First-principles data

BaIn₂O₄ in Fd3̄m; MACE-MPA-0 (machine-learned potential); lowest optical phonon frequency at Γ (imaginary shown as negative) 97.16 cm⁻¹
TiNb₂Mo₃ in Cmm2, +2.4% (100) biaxial strain; DFT (PBEsol); lowest optical phonon frequency at Γ (imaginary shown as negative) 63.37 cm⁻¹
Sc2AgSi2 in P4/mbm; PET-OMAD-S (machine-learned potential); lowest optical phonon frequency at Γ (imaginary shown as negative) 75.48 cm⁻¹
CrB-type ZrAl in Cmcm; DFT (PBEsol); lowest optical phonon frequency at Γ (imaginary shown as negative) 126.9 cm⁻¹
ScSeF in C2/m, +2.25% biaxial strain in the (001) plane; MACE-MPA-0+D3(BJ) (machine-learned potential); lowest optical phonon frequency at Γ (imaginary shown as negative) 80.18 cm⁻¹
CsY₂TlS₄ in P6̄m2, in the unit cell of CsY₂TlSe₄; DFT (PBEsol); lowest optical phonon frequency at Γ (imaginary shown as negative) 27.71 cm⁻¹
Zr₂BiSb in R3m, under uniaxial strain of -2.25% in the [0001] direction; PET-MAD-S 1.6 (machine-learned potential); lowest optical phonon frequency at Γ (imaginary shown as negative) 109.5 cm⁻¹
YHfPt4Ge2 in P-6m2; DFT (PBEsol); lowest optical phonon frequency at Γ (imaginary shown as negative) 61.66 cm⁻¹; basal-plane ρe-ph at 300 K 10.36 μΩ·cm; c-axis electron-phonon resistivity at 300 K 152.8 μΩ·cm; electron-phonon coupling strength λ 0.191; electron mean free path at 300 K 16.98 nm